Simulation summary

## dangling bond of Si3≡Si• type near the Si(001)/HfSiO₄ interface, 0.5 Å into the Si from interface 2, the lower (001) face of Si against HfSiO4, total charge 0, reaction: Si• + H2O → Si-OH + H
HISS results
remark: one path at one site in one model; the released atom ends up bonded, not free; an end point may not be fully relaxed; the path dips below its start; not checked against measurements
ΔE = E_final − E_initial: -0.23 eV

## Ga dangling bond with two As and one O back-bond near the Al₂O₃/Ga-terminated GaAs(001) interface, 0.8 Å into the GaAs from interface 1, the upper cation-terminated (001) face of GaAs against Al2O3, total charge 0, reaction: among the atoms of Ga-H + HF, a step that breaks Ga-H, Al-O, Al-O, O-Al and F-H and forms Ga-O, O-Al, O-Al, Al-F, Al-F, Al-O, Al-O and H-H
HISS results
remark: one path at one site in one model; the start was held apart, and is no minimum; the products have a lower arrangement; not checked against measurements
ΔE = E_final − E_initial: -1.19 eV

## a Ga dangling bond (backed by three N) near the interface of SiO2 on GaN(1-100), 0.7 Å into the GaN from interface 2, total charge 0, reaction: Ga• + HF → Ga-F + H
r2SCAN+rVV10 results
remark: one path at one site in one model; an end point may not be fully relaxed; not checked against measurements
ΔE = E_final − E_initial: 0.75 eV

## regular O atom near the interface of SiO2 on Si0.5Ge0.5(001) strained to Si, 0.3 Å into the Si0.5Ge0.5 from interface 1, total charge +1, reaction: H in a bond of the channel → H on the interface's O
HISS results
remark: one path at one site in one model; not checked against measurements
ΔE = E_final − E_initial: 0.22 eV